Within r²SCAN, an interstitial chlorine atom in non-crystalline hafnium-oxygen (33.3 at.% Hf and 66.7 at.% O) (mean over sites) (remark: the same calculation in HSE06 failed its lab check; a learned potential made the glass) is found to have a (0/+1) defect level above the top of the valence band of 1.11 eV, a (-1/0) defect level above the top of the valence band of 0.50 eV and a (-1/+1) defect level above the top of the valence band of 0.80 eV.
Within HSE06, rhenium on the titanium site in non-crystalline titanium-oxygen (33.3 at.% Ti and 66.7 at.% O) (mean over sites) (remark: this method failed its lab check; a learned potential made the glass; the carrier often lies away from the defect) is found to have a (-1/0) defect level above the top of the valence band of 3.62 eV and a (-1/0) defect level below the bottom of the conduction band of 0.62 eV.
Ni on In's site in amorphous InGaZnO4 (mean over sites) was studied in r²SCAN (remark: the same calculation in HSE06 failed its lab check; a learned potential made the glass), where its (0/+1) defect level above the top of the valence band equals 0.14 eV and its (-1/0) defect level above the top of the valence band equals 0.95 eV.
An interstitial lithium atom in non-crystalline Si3N4 (mean over sites) was studied in HSE06 (remark: this method failed its lab check in oxides; a learned potential made the glass; the carrier often lies away from the defect), where its (0/+1) defect level above the top of the valence band equals 2.90 eV and its (0/+1) defect level below the bottom of the conduction band equals 1.31 eV.
Within HSE06, Mg on Al's site in amorphous Al2O3 (mean over sites) (remark: this method failed its lab check; a learned potential made the glass; the carrier often lies away from the defect) is found to have a (-1/0) defect level above the top of the valence band of 0.91 eV and a (-1/0) defect level below the bottom of the conduction band of 4.55 eV.
Within HSE06, chlorine on the oxygen site in non-crystalline tantalum-oxygen (28.6 at.% Ta and 71.4 at.% O) (mean over sites) (remark: this method failed its lab check; a learned potential made the glass) is found to have a (0/+1) defect level above the top of the valence band of 4.55 eV and a (0/+1) defect level below the bottom of the conduction band of 0.34 eV.
Within HSE06, hafnium on the silicon site in non-crystalline hafnium-silicon-oxygen (16.7 at.% Hf, 16.7 at.% Si and 66.7 at.% O) (mean over sites) (remark: this method failed its lab check; a learned potential made the glass) is found to have a (0/+1) defect level above the top of the valence band of 0.69 eV and a (0/+1) defect level below the bottom of the conduction band of 5.25 eV.
An interstitial titanium atom in non-crystalline gallium-oxygen (40 at.% Ga and 60 at.% O) (mean over sites) was studied in r²SCAN (remark: the same calculation in HSE06 failed its lab check; a learned potential made the glass), where its (+2/+3) defect level above the top of the valence band equals 2.34 eV, its (+1/+2) defect level above the top of the valence band equals 2.72 eV and its (+1/+3) defect level above the top of the valence band equals 2.51 eV.